Computed values

The (11-20) surface of FePd (iron palladium) (R-3m) (5.4 Å thick layer) was studied in DFT (PBE), where its WF equals 4.41 eV. Within DFT (r2SCAN), MgCdHf2Re4Fe4 (P1) (remark: doubtful: it includes the strain energy of another functional's geometry) is found to have an energy of mixing ΔE_mix (reference states: MgHfRe2Fe2 and CdHfRe2Fe2, both in space group Pm) of -1.548 meV per atom. Within DFT (LDA), the Ag-Bi compound Ag5Bi (R32) is found to have a formation enthalpy of 0.10 eV per atom. Within AM05, the (100) surface of YRu2P2 (yttrium ruthenium phosphide) (I4/mmm) (10.0 Å thick layer) (remark: doubtful: it includes the strain energy of another functional's geometry) is found to have a surface energy σ of 2.24 J/m^2.